monoclinic HfO2 (space group P21/c), S on O's site next to Si on Hf's site, charge 0, at a 4-fold site of O, C1 symmetry; r2SCAN meta-GGA; mean separation of the defect's silicon atom from 2 neighbouring oxygen atoms 1.681 Å; total magnetic moment (spin contribution) 0 μ_B